Ba2O5Tl2 (space group Ima2, orthorhombic), -1.2% biaxial strain in the (001) plane by DFT (r2SCAN) (remark: without LO-TO splitting) => maximum zone-center phonon frequency (no LO-TO splitting) 587 cm^-1
ZrNb4 (space group R-3m) by hybrid DFT (HSE06) => C33 190.6 GPa, C44 47.38 GPa, Voigt-Reuss-Hill Poisson ratio ν_VRH 0.400, longitudinal sound velocity v_l (polycrystalline) 4.908 km s⁻¹, aggregate shear-wave velocity V_S 2.002 km s⁻¹, Debye characteristic temperature from elastic data 254.0 K
Br3ClOTlV (space group P1, triclinic) by DFT (r2SCAN) => direction-averaged hole mass m_h (harmonic mean) 0.573 m_e
Al4Co6NbTa (space group I4/mmm, tetragonal) by DFT-PBEsol => enthalpy of formation -0.47 eV/atom
Ca3F2N2Sr (space group R-3m, rhombohedral) by hybrid DFT (HSE06) => enthalpy of formation -2.00 eV/atom
Cd2Cu4S3Se3 (space group P3m1, trigonal) by DFT-PBEsol => V/N 20.4 A^3/atom
NaFeO6Br (space group P312), on the lattice of NaFeO6I by DFT-PBEsol (remark: without LO-TO splitting) => maximum zone-center phonon frequency (no LO-TO splitting) 665 cm^-1
BaTiS3 (space group R-3c) by r²SCAN+D3(BJ)-ATM (remark: doubtful: the gap is so narrow that the bands may be inverted) => direction-averaged hole mass m_h (harmonic mean) 1.088 m_e